Computed values

* model 2 of the SiO2/Si(001) interface, Si atom (bonded to 1 H at 1.46 Å, 1 O at 1.66 Å and 2 Si at 2.37 to 2.38 Å; bonded to the added H; 2.6 Å into the Si from the interface) at a regular Si-Si bond with added H and NH2 (charge 0; 0.4 Å into the Si from the interface) in a stack: HSE (remark: one small model of the interface) intrinsic-atomic-orbital (IAO) charge of Si (ground state) 0.68 e